Calculations on the band of the O-H stretch of hydrogen-bonded OH bonded to Si (one mode per cell) at the reacting site after the step O-H* + Hf(NEt2)4 → O-Hf(NEt2)3* + HNEt2 on alpha-cristobalite SiO2 (101) surface carrying 4.9 × 10¹⁴ single silanols/cm² (1.6 nm² cell) with DFT-PBEsol (remark: such values missed their lab check in r2SCAN+rVV10; the product may have lower forms) yield a band position (harmonic approximation) of 2027 cm⁻¹.